Computed values

hexagonal La2O3 in P-3m1, interstitial Sb, in the lowest form on its migration path
functional: DFT-r2SCAN
remark: not checked against measurements
Ω_rel for q = -1 with EF at the valence-band maximum: 45.0 Å3
relaxation volume at charge -1, Fermi level at the bottom of the conduction band: 44.7 Å3

o-hafnium(IV) oxide in Pca21, O vacancy (V_O), charge +1, spin 1/2, on the O site with 3 Hf at a mean 2.10 Å, about C1 symmetry, nucleus: Hf with 6 O at 2.10 to 2.20 Å, with the most spin
functional: DFT-HSE06
remark: hardly checked against measurements for such a metal; the electron may be partly the host's own; the orbital term is left out, and may be large; the isotropic part lacks core polarization
¹⁷⁷Hf HFC principal value Aii (lowest in magnitude): 180 MHz
principal component of A(¹⁷⁷Hf) with the second-largest magnitude: 183 MHz
¹⁷⁷Hf principal hyperfine coupling constant (largest in magnitude): 222 MHz

nitrogen incorporated in place of oxygen in an amorphous InGaZnO4 network quenched at 3 kelvin per picosecond, nearest neighbors of the original O atom: Zn (1.96 Å), Ga (2.02 Å), In (2.19 Å), In (2.26 Å)
functional: DFT-r2SCAN
remark: a learned potential made the glass; not checked against measurements, and a related check on crystals missed; one site in one model
ε(+/-) − Ev: 0.62 eV

amorphous Si40C44H60 (SiC:H, [H] = 42 at.%), reaction Si-C + H2 → Si-H + H-C of one molecule with one Si-C bond, at one 1.88 Å bond picked as typical, with the attacked Si bonded to 4 C, and the leaving C to 2 H and 2 Si at angles of 107°, 108° and 111° to the bond, in the product
functional: r²SCAN+rVV10
remark: the glass is a bond-switching model
distance between the attacked Si and the leaving C: 3.10 angstrom
d(Si–H) between the attacked atom and the attacking atom from the molecule: 1.47 angstrom
H(attacking)–H(transferred) distance: 2.14 angstrom
interatomic distance between the departing C and the migrating H: 1.08 angstrom

[Ni(H2O)6]²⁺ + C6H5N3 ⇌ [Ni(C6H5N3)(H2O)5]²⁺ + H2O in water, ligand, in any protonation state: benzotriazole
functional: ωB97M-V/SMD//B3LYP-D4 with no outer waters
remark: this method missed its lab check; the method's mean absolute error on like measurements is 8.1 log units
log₁₀ K_bind (25 °C): 1.9
standard reaction Gibbs energy at 25 °C: -10.7 kJ/mol

D0c AlPt3, relaxed using the r2SCAN functional
functional: DFT-HSE06
remark: the lattice has imaginary phonons at 295 K in one or more functionals
a-axis ρ₀λ figure of merit in the constant-mean-free-path approximation: 11.9 ×10⁻¹⁶ Ω m²
c-axis ρ₀λ figure of merit in the constant-mean-free-path approximation: 15.2 ×10⁻¹⁶ Ω m²
ρλ product (constant mean free path, from the direction-averaged conductivity): 12.8 ×10⁻¹⁶ Ω m²

clean Si(111)-2×2 with adatoms, band of the symmetric Si-H stretch of SiH3 bonded to Si (one mode per cell) at the reacting site after the step Si2H6(g) → Si2H5* + H* (at an adatom and the nearest rest atom (bare Si and bare Si)), in-plane cell area of 1.5 nm²
functional: r²SCAN+rVV10
remark: the product may have lower forms
ν̃_harm: 2192 cm^-1
band position with Morse anharmonic correction: 2114 cm^-1
harmonic frequency of the deuterated isotopologue (D replacing H): 1561 cm^-1

Co (0001), bare, butanethiol adsorbed, A = 0.84 nm² per cell
functional: transition-state theory on optB88-vdW//r²SCAN+rVV10
remark: not checked against measurements
activation energy of non-dissociative desorption at 250 °C (Arrhenius): 1.33 eV
base-10 logarithm of the rate constant for desorption of the intact molecule in s⁻¹ at 150 °C: 2.2
base-10 logarithm of the rate constant for desorption of the intact molecule in s⁻¹ at 250 °C: 5.2
base-10 logarithm of the rate constant for desorption of the intact molecule in s⁻¹ at 350 °C: 7.2
base-10 logarithm of the rate constant for desorption of the intact molecule in s⁻¹ at 450 °C: 8.7

dissociation of adsorbed ZnCl into adsorbed Zn and Cl on Ru(0001)
functional: rev-vdW-DF2
breaking Zn-Cl bond distance at the TS: 2.46 angstrom
ν_imag of the transition state (magnitude, slab frozen): 24 cm^-1
q_ads(TS), net Bader charge: -0.12 e
ΔZPE‡ (forward): -0.01 eV

Cl_O in the TiN(001)/m-ZrO2(010)/TiN(001) stack with 5.5 excess O per nm², N = 9.2×10¹³ cm⁻², 2.1 Å from the electrode's outermost plane at interface 1, site with 1 Ti and 2 Zr bonds
functional: DFT-PBEsol
remark: one site in one model
ΔN_Bader of the electrode due to the defect (positive for electrons gained): 0.36
charge state of the Cl atom by Bader charge partitioning: -0.65 e

zinc-blende gallium monoarsenide, Ga-vacancy-assisted migration of Ga-site Y, path: the lowest for long-range travel, charge -3
functional: DFT-HSE06
migration barrier Em: 2.32 eV

gas-phase IrCl3(OH) fragmentation yielding IrCl3 and OH
functional: PBE0-D3(BJ)//ωB97X-D3(BJ)
remark: not checked against measurements
dissociation energy at 0 K: 2.53 eV

α-gallium mononitride, substitutional K on the Ga site (K_Ga), total spin moment of 1 μB in the +1 charge state and 2 μB in the 0 charge state
functional: DD-r²SCAN
remark: the spin is unsure; may be a broken-symmetry spin state; such values missed their lab check
vertical optical emission energy, conduction band to defect, charge +1 before capture: 1.98 eV
vertical photoionisation energy for electron release from charge state 0: 3.30 eV
Eem for hole capture at q = 0 (vertical, if radiative): 0.39 eV
vertical photoionisation energy for hole release from charge state +1: 1.71 eV

non-crystalline Si3N4 with 4.3 surface NH2 and 4.3 surface NH per square nanometer, inhibitor layer of iodoethane (bound by EtI + H* → C2H5* + HI), A = 1.16 nm² per cell
functional: rev-vdW-DF2//r²SCAN+rVV10
remark: r2SCAN+rVV10 missed its lab check on layers' densities and losses; one patch of a glass that a learned potential made; the full layer is unfavourable at 200 °C and 100 Pa; the slab has a lower form; this layer may not form
number of molecules per unit area at saturation (until sites run out or further molecules gain over 0.5 eV less than the first): 5.2 molecules per nm²

amorphous 4:2:3 indium-gallium-zinc oxide, O atom (bonded to 1 In and 3 Zn; 2.70 Å from the defect) at an O vacancy holding one H (charge +1; as H on metal; the missing O was bonded to 3 In and 1 Zn; nearest metals In at 1.9 Å, Zn at 2.0 Å, In at 2.5 Å, In at 3.1 Å and Zn at 3.5 Å)
functional: LAK on r²SCAN geometries
remark: such values missed their lab check; a learned potential made the glass
nuclear quadrupole coupling constant C_Q of ¹⁷O: -2.07 MHz

isolated neutral W–Re atom pair, lowest electronic state found, unrestricted calculation
functional: scalar-relativistic r²SCAN
remark: spin-contaminated, so the true ground state's may differ
number of spin-up minus spin-down electrons with the atoms 0.6 Å apart: 1
number of spin-up minus spin-down electrons with the atoms 0.9 Å apart: 1
number of spin-up minus spin-down electrons with the atoms 1 Å apart: 1
number of spin-up minus spin-down electrons with the atoms 1.1 Å apart: 1
number of spin-up minus spin-down electrons with the atoms 2 Å apart: 1

Mo (110), bare, tricarbonyl(trimethylenemethane)ruthenium adsorbed on a full inhibitor layer of trimethoxy(propyl)silane (bound by Si(nPr)(OMe)3 → SiC5H13O2* + CH2O* + ½ H2; 2.0 per nm²), lateral cell area 1.54 nm², under 10 Pa of gas
functional: transition-state theory on r²SCAN+rVV10
remark: not checked against measurements; with estimated vibrations
lg θeq for molecular adsorption at 250 °C, with no reactions considered: -7.9

HF-modified hydroxylated α-quartz SiO2(0001), starting from 9.7 geminal silanols per nm² and adsorbing 2.8 HF per nm², surface area of 1.44 nm² per cell
functional: r²SCAN+rVV10
average Bader charge on added F atoms coordinated to 1 Si: -0.87 e
d(F-Si), mean for added F bonded to 1 Si: 1.580 angstrom

Ge–Ge scission by F⁻ in aqueous media (germanium modeled as the Ge(GeH3)(OH)2–GeH3 cluster), extra explicit H2O: 3, etchant: 1 mol/L, pathway: direct, no adduct
functional: LC-ωPBE-D3(BJ)/SMD//B3LYP-D4
remark: this method missed its lab check; ωB97M-V's barriers for Ge and SiGe are far above those from measured etch rates
Gibbs free energy barrier at 25 °C (largest rise from the reactants or any preceding minimum): 131.3 kJ/mol
log10 of the per-bond transition state theory rate in s⁻¹ at 25 °C in 1 M etchant: -10.2

bixbyite In2O3 in Ia-3, Ca on In's site, charge 0, spin 1/2, on the In site with 6 O at a mean 2.18 Å, about C1 symmetry, nucleus: In with 6 O at 2.12 to 2.24 Å, 2.23 Å from the atom with the most spin
functional: DFT-HSE06
remark: a lower, rearranged state exists; the isotropic part lacks core polarization
isotropic part of the ¹¹⁵In hyperfine interaction: -69.8 MHz
axial hyperfine parameter b for indium-115 (with A∥ = a + 2b): -2.83 MHz

aqueous cleavage of the Si-H bond of Si(SiH3)(NH2)(OH)-H (a cluster model of silicon with nitrogen) by F⁻, microsolvated by 3 extra waters, 1 mol/L etchant, associative route
functional: DLPNO-CCSD(T)/CBS//B3LYP-D4 plus ωB97M-V/SMD solvation
remark: this method missed its lab check
Gibbs free energy change for forming the third intermediate (adduct) from the isolated reactants at 25 °C: 25.8 kJ/mol
G(TS4) − G(separated reactants) for Si-H cleavage at 25 °C: 79.8 kJ/mol
Gibbs energy of the fourth intermediate relative to the separated reactants (with the bond broken and a new group on the center, 25 °C): 41.9 kJ/mol
ΔG (separated reactants → TS5, H transfer, T = 25 °C): 45.7 kJ/mol
relative free energy of the product complex (PC) at 25 °C, with the sum of the isolated reactants set to zero: -59.5 kJ/mol

Hf0.5Zr0.5O2 (polar orthorhombic, Pca2_1) co-doped with La on 6.25% and Ga on 6.25% of cation sites, with charge-compensating vacancies on 3.12% of the O sublattice, zero external stress, random alloy modelled by one Hf14Zr14La2Ga2O62 SQS
functional: DFT-r2SCAN
mean static dielectric constant at fixed strain: 23.9
static dielectric constant along the long a axis at fixed strain: 21.8
static relative permittivity εr along the b axis at constant strain: 23.9
low-frequency dielectric constant along [001], the polar axis, at constant strain: 25.9

MgCl2(10-14), reaction Mg(PMe3)* + PMe3(g) → Mg(PMe3)2* at a top Mg atom (originally bonded to 5 Cl), 1.56 nm² cell
functional: HSE06-D3(BJ)//r²SCAN+rVV10
remark: not checked against measurements; a state may be metastable
ligand uptake energy (negative = exothermic): -0.36 eV

germanium (Ge) in Fd-3m, Ge-site Hf impurity at the 30-degree Shockley partial dislocation, Burgers vector 1/6⟨112⟩, line along ⟨110⟩, glide plane (111), core structure: glide set, with its core atoms paired along the line, one defect per 16.1 Å of line
functional: DFT-r2SCAN
dNN(Hf), bulk, q = 0: 2.61 angstrom
q_Löwdin(Hf), bulk, defect charge 0: 0.92 e
relaxation volume in the bulk, charge state 0: 14.4 Å3